First-principles data

Compound  Space group  Case  Method  Result  expt.
tantalum rhenium telluride (TaReTe4)  P-6m2, No. 187  -  PW91  D(E) averaged from about 0.2 eV below to about 0.2 eV above E_F 0.798 states/eV per atom  -
yttrium manganese oxide (YMnO3)  P63/mmc, No. 194  at the lattice parameters of ScMnO3  DFT (PBE)  net magnetization 0.76 μ_B/atom  YMnO3 (hexagonal, P63cm): saturation moment per atom = 0.04 μB (in a saturating field, average per Mn over oxygen-deficient strained film on Al2O3 with coexisting ferromagnetic and antiferromagnetic regions, SQUID magnetometry)
beryllium zinc oxide (BeZnO2)  P3m1, No. 156  -  HSE06 hybrid DFT  computed electronic band gap 2.71 eV  -
ordered W0.5Mo0.5O3  Pmm2, No. 25  under an applied pressure of 5 GPa  DFT (PBE)  computed electronic band gap 0.23 eV  -